Hf at the Σ3 symmetric tilt boundary with (111) boundary plane and [1-10] tilt axis in fcc Cu, one solute atom per 0.66 nm²; DFT-r2SCAN (remark: not checked against measurements); free-surface segregation energy from a substitutional site in bulk Cu (negative if bound) (solute at its most stable site on either fracture surface) -0.11 eV
Mn at the coincidence interface of Cu(111) with two sheets of graphene, one solute atom per 0.66 nm², matched at 12:13 surface cells, rotated by 16.1°, graphene strained by -1.5% and -1.5%; r²SCAN+rVV10 (remark: not checked against measurements; an idealized interface, with no sites tried inside the graphene); free-surface segregation energy from a substitutional site in bulk Cu (negative if bound) (solute on the Cu fracture surface) -0.14 eV
Ta at the Cu(111)‖3C-SiC(111) coincidence interface, SiC being Si-terminated, one solute atom per 0.72 nm², matched at 13:9 surface cells, rotated by 13.9°, SiC strained by -1.4% and -1.4%; DFT-r2SCAN (remark: not checked against measurements; an idealized interface, with no sites tried inside the SiC; the conductor would break within itself first; includes a transfer of charge that parted faces wouldn't have); free-surface segregation energy from a substitutional site in bulk Cu (negative if bound) (solute on the SiC fracture surface) 0.29 eV
atomic aluminum at the coherent boundary between (111)-oriented Cu and two-layer h-BN, one solute atom per 0.66 nm², matched at 1:1 surface cells, rotated by 0°, BN strained by 0.7% and 0.7%; r²SCAN+rVV10 (remark: not checked against measurements; an idealized interface, with no sites tried inside the BN; may not be fully relaxed; includes a transfer of charge that parted faces wouldn't have); free-surface segregation energy from a substitutional site in bulk Cu (negative if bound) (solute on the BN fracture surface) 4.12 eV
Pd at the Cu(111)/TiN(111) coincidence interface with N-terminated TiN, one solute atom per 0.66 nm², matched at 4:3 surface cells, rotated by 30°, TiN strained by -2.4% and -2.4%; DFT-r2SCAN (remark: not checked against measurements; an idealized interface, with no sites tried inside the TiN); free-surface segregation energy from a substitutional site in bulk Cu (negative if bound) (solute on the Cu fracture surface) -0.19 eV
Mn at the Cu(111)/TaN(0001) coincidence interface with Ta-terminated WC-type TaN, one solute atom per 0.66 nm², matched at 4:3 surface cells, rotated by 30°, TaN strained by -0.6% and -0.6%; DFT-r2SCAN (remark: not checked against measurements; an idealized interface, with no sites tried inside the TaN; the host has moments that may be an artifact; the conductor would break within itself first); free-surface segregation energy from a substitutional site in bulk Cu (negative if bound) (solute on the TaN fracture surface) -0.16 eV